We ran optB88-vdW on Sn₂SSe (space group R3̄m) and found that its volume is 26.3 Å³ per atom.
When BaPbSn₂O₆ (space group Cm) is calculated with mBJ, the electron effective mass is 0.30 electron masses.
When TiTaRu₂ (space group P4/mmm) (+0.5% biaxial strain in the (001) plane) is calculated with DFT-PBEsol, the volume is 14.8 Å³ per atom.
We ran HSEsol on B1 lead telluride and found that its calculated smallest direct gap is 1.154 eV. Measurements on it find a smallest direct gap of 0.32 eV (rocksalt, 300 K, direct).
We ran SevenNet-0 (machine-learned potential) on Ge₂SiN₄ (space group Cc) (-1.5% biaxial strain in the (010) plane) and found that its volume is 10.7 Å³ per atom.
We ran DFT-PBE on Si (space group I-43m) (at 1 GPa) and found that its hole mass (harmonic mean over directions) is 0.414 m_e. In experiments on Si (Fd-3m) at ambient pressure, the hole mass is 0.49 m_e (300 K).
We ran DFT-PBE on SnSi₅C₄Ge₂ (space group P3m1) (+2.4% uniaxial strain along [1-100]) and found that its mean transverse strain is -0.494 %.
We ran PW91 on bismuth oxyselenide (space group I4/mmm) (-2.4% uniaxial strain along [001], other dimensions held) and found that its calculated smallest direct gap is 1.531 eV.
We ran DFT-PBEsol on ferrous chloride (space group Pnn2) and found that its density is 3.650 g/cm³, its mean distance to the nearest neighbour is 2.401 Å, its lattice constant a is 5.507 Å, its lattice constant b is 5.796 Å, its lattice constant c is 3.612 Å and its mean distance from the Fe site to its 4 nearest neighbours is 2.412 Å. When FeCl2 (lawrencite, R-3m) is measured, the density is 3.16 g/cm³ (specific gravity).
When KMgSb (space group P4/nmm) (-1.5% biaxial strain in the (110) plane) is calculated with r²SCAN+D4, the calculated band gap is 1.69 eV.
We ran optB88-vdW on TaWMo (space group P3m1) and found that its density of states within about 0.2 eV of the Fermi level is 0.490 states/eV per atom and its mean Fermi velocity is 7.134 10⁵ m/s.
We ran DFT-PBE on Mg6LuSc (space group P-6m2) (remark: doubtful; without LO-TO splitting) and found that its highest zone-center phonon is 405 cm⁻¹.
When CdGeO₂ (space group Pnma) is calculated with DFT (LDA), the calculated smallest direct gap is 1.946 eV.
When cobalt aluminide (space group R3̄m) (C2/m order) is calculated with DFT (LDA), the magnetic moment is 0.40 μB per atom.
When Pd₂AgRu (space group Fm3̄m) is calculated with DFT-PBEsol, the lowest optical phonon at the zone centre (negative if imaginary) is 138.4 cm⁻¹.
When LaGdV2O6 (space group P4/mmm) (at 4 GPa) is calculated with DFT-PBE (remark: not the ground state; doubtful), the magnetic moment is 0.71 μB per atom.
We ran DFT-PBEsol on Ba₄Sb₂O (space group I4/mmm) (on the lattice of Sr4Sb2O) and found that its mean distance to the nearest neighbour is 2.820 Å and its mean distance from the Ba site to its first shell of neighbours is 2.617 Å.
When KLaZr₂O₆ (space group I4̄2m) is calculated with DFT-PBE, the formation energy is -3.16 eV per atom.
When Hf₄Zr₃Sn (space group Pmm2) (-1% uniaxial strain along [010]) is calculated with DFT-PBEsol, the volume is 21.7 Å³ per atom.
We ran DFT-PBE on delta′-NbN (space group P63/mmc) (at 5 GPa) and found that its lattice constant a is 2.967 Å, its lattice constant c is 5.536 Å, its density is 8.410 g/cm³, its mean distance to the nearest neighbour is 2.202 Å, its shortest distance from N to its first shell of neighbours is 2.202 Å and its longest distance from N to its first shell of neighbours is 2.202 Å. In the lab, NbN (hexagonal) at ambient pressure shows a density of 8.4 g/cm³. In the lab, NbN (δ (NbN II), hexagonal, P63/mmc) at ambient pressure shows a = 2.968, c = 5.535 Å (X-ray powder diffraction).
When NaZn₂Al₂ (space group I4/mmm) is calculated with DFT (LDA), the volume is 18.1 Å³ per atom.
When ScZnAlO₄ (space group R3m) (-3% biaxial strain in the (0001) plane, other dimensions held) is calculated with vdW-DF-cx, the electron effective mass is 0.44 electron masses.
We ran rigid-ion Morse (force field) on BaSrZr₂O₆ (space group Amm2) (+3% biaxial strain in the (001) plane) (remark: doubtful) and found that its energy relative to the unstrained cell is 25.46 meV/atom and its mean in-plane stress, positive in tension is 8.873 GPa.
When Ta3SbO10 (space group Pm) (+2.25% uniaxial strain along [010]) is calculated with PET-OMat-S+D3(BJ) (machine-learned potential), the energy relative to the unstrained cell is 12.94 meV/atom and the uniaxial stress, positive in tension is 13.23 GPa.